According to DD-r²SCAN, diffusion of the As_{N}-V_{N} complex in wurtzite aluminum nitride (path: the lowest for long-range travel within one plane, charge +1) (remark: a rival form or path lies close; not checked against measurements) has a lowest principal value of the saddle's elastic dipole less the ground state's orientation average (positive if it expands the crystal) of -2.0 eV, a middle principal value of the saddle's elastic dipole less the ground state's orientation average (positive if it expands the crystal) of 2.1 eV and a highest principal value of the saddle's elastic dipole less the ground state's orientation average (positive if it expands the crystal) of 19.7 eV.

At the HSE06 hybrid DFT level, lithium diffusing interstitially in ordered Hf0.5Zr0.5O2 (#7) (an ordered alloy, path: the lowest for long-range travel along one line, charge +1) (remark: a rival form or path lies close; not checked against measurements) shows a lowest principal value of the saddle's elastic dipole less the ground state's orientation average (positive if it expands the crystal) of -5.9 eV, a middle principal value of the saddle's elastic dipole less the ground state's orientation average (positive if it expands the crystal) of 0.6 eV and a highest principal value of the saddle's elastic dipole less the ground state's orientation average (positive if it expands the crystal) of 5.3 eV.